Computed values

Calculations on rhombohedral BaGa in #166 with r2SCAN+rVV10 yield a density of states at the Fermi level of 0.31 per eV per atom.
Calculations on La2ScAu4Al3 in P-4m2 with DFT-r2SCAN yield a density of states at the Fermi level of 0.60 per eV per atom.
Calculations on tetragonal RbOsIrP2 in #119 with DFT-r2SCAN yield a density of states at the Fermi level of 0.24 per eV per atom.
With DFT-r2SCAN, we obtain for Sr3CaGa in P42/mnm a density of states at the Fermi level of 0.81 per eV per atom.
Calculations on orthorhombic HfTi2Ir in #71 with DFT-r2SCAN yield a density of states at the Fermi level of 0.70 per eV per atom.
Calculations on orthorhombic Np2Rh3Ir3 in #47 with DFT-r2SCAN yield a density of states at the Fermi level of 0.92 per eV per atom.
Calculations on Ag5Sb4 in I4/mmm with DFT-r2SCAN yield a density of states at the Fermi level of 0.29 per eV per atom.
Calculations on trigonal Cs3Sn2I9 in #164 with r2SCAN+rVV10 yield a density of states at the Fermi level of 0.060 per eV per atom.